Computed values

a single Zr adatom at a close-packed step of Rh(100) was studied in GGA-PBEsol, where its d(Rh)_min at the bottom of the step equals 2.54 Å, its QTAIM charge at the foot of the step equals 1.40 e and its absolute Hirshfeld spin moment at the foot of the step equals 0.00 Bohr magnetons.
one W atom adsorbed on two Rh monolayers grown pseudomorphically on Ir(111) was studied in GGA-PBEsol (remark: the added element's arrangement is assumed), where its adatom–Rh bond length (shortest) at the lowest-barrier diffusion transition state equals 2.23 Å, its adatom height at the transition state of the easiest hop, relative to the clean surface's outermost atom equals 1.57 Å, its Bader charge in the transition state (TS) of the easiest hop equals 0.72 e and its magnitude of the adatom's Hirshfeld magnetic moment (spin only) at the easiest hop's transition state equals 0.00 Bohr magnetons.